| formula | case | method | remark | result |
|---|---|---|---|---|
| a shorted capacitor of polar (Pca21) Hf0.5Zr0.5O2 (001) between Ti-ended TiN(111) electrodes | 8 cation planes thick, ordered alloy, rock-salt TiN strained to fit the film, abrupt single-domain model, polarization counted from cubic fluorite, with Sc in place of all the outermost cations and 1/2 O removed for each outermost cation at its top interface | r2SCAN+rVV10 | not checked against measurements | areal energy difference ΔE/A (polarised up minus polarised down) -0.57 J m-2; VTE at which both polarities are equally favorable in energy (first-order estimate) 0.69 V |
| a shorted capacitor of wurtzite Al0.67Sc0.33N (0001) between Pt(111) electrodes | 8 cation planes thick, ordered alloy with zigzag chains of the rarer cation, fcc Pt strained to fit the film, abrupt single-domain model, with W in place of the metal of the electrode's first plane at its top interface | PBEsol with a finer k-mesh on r2SCAN+rVV10 geometries | not checked against measurements; an electrode reconstructed | areal energy difference ΔE/A (polarised up minus polarised down) 2.22 J m-2 |
| a shorted capacitor of tetragonal (P4mm) PbTiO3 (001) between Ir(001) electrodes | 16 cation planes thick, ending in TiO2 below and PbO above, fcc Ir strained to fit the film, abrupt single-domain model | RPBE on r2SCAN+rVV10 geometries | not checked against measurements | areal energy difference ΔE/A (polarised up minus polarised down) -2.38 J m-2 |
| MFM capacitor at V = 0 (film: Pca21 Hf0.5Zr0.5O2 (001), both electrodes: W (110)) | 8 cation planes thick, ordered alloy, bcc W strained to fit the film, single domain, polarization counted from cubic fluorite, with Ge in place of all the outermost cations at its top interface | PBEsol with a finer k-mesh on r2SCAN+rVV10 geometries | not checked against measurements; an interface reacted | areal energy difference ΔE/A (polarised up minus polarised down) -0.09 J m-2 |
| polar tetragonal (P4mm) PbZr0.5Ti0.5O3(001) slab between the (001) faces of two short-circuited palladium electrodes | 16 cation planes thick, ending in (Zr,Ti)O2 below and PbO above, ordered alloy, fcc Pd strained to fit the film, single domain | r2SCAN+rVV10 | not checked against measurements; an interface reacted | areal energy difference ΔE/A (polarised up minus polarised down) -1.09 J m-2; VTE at which both polarities are equally favorable in energy (first-order estimate) 0.68 V |
| MFM capacitor at V = 0 (film: Pca21 Hf0.5Zr0.5O2 (001), both electrodes: Mo (110)) | 8 cation layers thick, ordered cation sublattice, bcc Mo matched to the film's in-plane cell, single-domain model with abrupt interfaces, polarization taken relative to cubic fluorite, Ti-substituted first electrode plane at the top interface | LDA on r2SCAN+rVV10 geometries | not checked against measurements | areal energy difference ΔE/A (polarised up minus polarised down) 0.50 J m-2 |